Simulation summary

r2SCAN predicts that Zr4Mn4Si7 in I4/mmm has a Zr 4d contribution to N(EF) in states per eV per Zr atom of 0.63, a Mn 3d contribution to N(EF) in states per eV per Mn atom of 0.84 and a Si 3p contribution to N(EF) in states per eV per Si atom of 0.13. r2SCAN predicts that MgAg3ZnGa in P21/m has an Ag 4d contribution to N(EF) in states per eV per Ag atom of 0.036, a Zn 3d contribution to N(EF) in states per eV per Zn atom of 0.006, a Ga 4s contribution to N(EF) in states per eV per Ga atom of 0.087 and a Ga 4p contribution to N(EF) in states per eV per Ga atom of 0.30. r2SCAN+rVV10 predicts that Ac4Ir2Se in R-3m has an Ac 6d contribution to N(EF) in states per eV per Ac atom of 0.21, an Ac 5f contribution to N(EF) in states per eV per Ac atom of 0.030, an Ir 5d contribution to N(EF) in states per eV per Ir atom of 0.026 and a Se 4p contribution to N(EF) in states per eV per Se atom of 0.016. r2SCAN predicts that Ta4RhSi in P4/mcc has a Ta 5d contribution to N(EF) in states per eV per Ta atom of 1.20, a Rh 4d contribution to N(EF) in states per eV per Rh atom of 0.45 and a Si 3p contribution to N(EF) in states per eV per Si atom of 0.11. r2SCAN predicts that ordered Hf0.5Ti0.5As in P-3m1 has a Hf 5d contribution to N(EF) in states per eV per Hf atom of 0.81, a Ti 3d contribution to N(EF) in states per eV per Ti atom of 1.50, an As 4s contribution to N(EF) in states per eV per As atom of 0.004 and an As 4p contribution to N(EF) in states per eV per As atom of 0.058. r2SCAN gives Hf2CrIn in P4/mmm a Hf 5d contribution to N(EF) in states per eV per Hf atom of 0.48, a Cr 3d contribution to N(EF) in states per eV per Cr atom of 0.79, an In 5s contribution to N(EF) in states per eV per In atom of 0.007 and an In 5p contribution to N(EF) in states per eV per In atom of 0.17. r2SCAN predicts that Y2Cu4GeSi3 in P-4m2 has an Y 4d contribution to N(EF) in states per eV per Y atom of 0.48, a Cu 3d contribution to N(EF) in states per eV per Cu atom of 0.12, a Ge 4s contribution to N(EF) in states per eV per Ge atom of 0.088, a Ge 4p contribution to N(EF) in states per eV per Ge atom of 0.26 and a Si 3p contribution to N(EF) in states per eV per Si atom of 0.36. r2SCAN gives Th2Al2C3 in Pnnm a Th 6d contribution to N(EF) in states per eV per Th atom of 0.041, a Th 5f contribution to N(EF) in states per eV per Th atom of 0.039, an Al 3p contribution to N(EF) in states per eV per Al atom of 0.041 and a C 2p contribution to N(EF) in states per eV per C atom of 0.050. r2SCAN gives Ca2ZrPt3Ge4 in P-4m2 a Ca 3d contribution to N(EF) in states per eV per Ca atom of 0.19, a Zr 4d contribution to N(EF) in states per eV per Zr atom of 0.71, a Pt 5d contribution to N(EF) in states per eV per Pt atom of 0.29, a Ge 4s contribution to N(EF) in states per eV per Ge atom of 0.051 and a Ge 4p contribution to N(EF) in states per eV per Ge atom of 0.32. r2SCAN gives WNiPt3 in C2/c a W 5d contribution to N(EF) in states per eV per W atom of 0.93, a Ni 3d contribution to N(EF) in states per eV per Ni atom of 1.07 and a Pt 5d contribution to N(EF) in states per eV per Pt atom of 0.50. r2SCAN predicts that CaIr3B2 in P6/mmm has a Ca 3d contribution to N(EF) in states per eV per Ca atom of 0.12, an Ir 5d contribution to N(EF) in states per eV per Ir atom of 0.16 and a B 2p contribution to N(EF) in states per eV per B atom of 0.089. r2SCAN gives Ca3MgSn12 in P4/mmm a Ca 3d contribution to N(EF) in states per eV per Ca atom of 0.24, a Sn 5s contribution to N(EF) in states per eV per Sn atom of 0.042 and a Sn 5p contribution to N(EF) in states per eV per Sn atom of 0.29.